Compound & Symmetry & Case & Functional & Remark & Result \\
\hline
orthorhombic ordered Ga$_{0.5}$Al$_{0.5}$N & Pmmn & under +1.5% shear between [010] and [001] & DFT-r2SCAN & - & ⟨d$_{NN}$⟩ 2.036 angstrom; shortest bond length from Ga to its first coordination sphere 2.063 angstrom; longest Ga–X distance (X = first-shell neighbor) 2.118 angstrom \\
triclinic Sc2Ag2SeSTe2 & No. 1 & cell parameters taken from Ag2In2SeSTe2 & DFT-HSE06 & - & ⟨d$_{NN}$⟩ 2.588 angstrom; average Sc-site bond length (4 nearest neighbors) 2.654 angstrom \\
rhombohedral FrSe$_2$Y & R-3m & +1.6% [11-20] uniaxial strain, lateral dimensions fixed & DFT-HSE06 & - & ⟨d$_{NN}$⟩ 3.090 angstrom; shortest bond length from Fr to its first coordination sphere 3.659 angstrom; longest Fr–X distance (X = first-shell neighbor) 3.683 angstrom \\
BaGeAs2O8 & C2/m & -1% biaxial strain in the (001) plane & DFT-HSE06 & doubtful: two programs disagree under PBEsol & ⟨d$_{NN}$⟩ 1.777 angstrom; shortest bond length from As to its first coordination sphere 1.655 angstrom; longest As–X distance (X = first-shell neighbor) 1.699 angstrom \\
monoclinic tungsten diarsenide (WAs$_2$) & C2/m & (010) biaxial strain, ε$_∥$ = +2.4%, ε$_⊥$ = 0 & DFT-r2SCAN & - & ⟨d$_{NN}$⟩ 2.587 angstrom; shortest bond length from As to its first coordination sphere 2.510 angstrom; longest As–X distance (X = first-shell neighbor) 3.019 angstrom \\
rhombohedral BaBiO3 & R-3 & +2.25% shear strain between [1-100] and [0001] & DFT-r2SCAN & doubtful: the cells may differ in a second way, such as a distortion that only some of them made, so their differences needn't come from the stated change & ⟨d$_{NN}$⟩ 2.260 angstrom; shortest bond length from Bi to its first coordination sphere 2.120 angstrom; longest Bi–X distance (X = first-shell neighbor) 2.305 angstrom \\
rhombohedral Ca$_2$GeI$_6$ & R-3m & fixed Sr$_2$GeI$_6$ cell & r2SCAN+D3(BJ) & - & ⟨d$_{NN}$⟩ 3.133 angstrom; average Ca-site bond length (6 nearest neighbors) 3.156 angstrom \\
cubic AuBiSr$_2$ & Fm-3m & fixed Sr$_2$AuSb cell & DFT-r2SCAN & - & ⟨d$_{NN}$⟩ 3.413 angstrom; average Bi-site bond length (8 nearest neighbors) 3.413 angstrom \\